Task: estimate the DFT (r2SCAN) result for Si: silicon with 3 B added and 4 Si removed, in charge state −2, structure dbeac6.
Answer: energy from the start -2.83 eV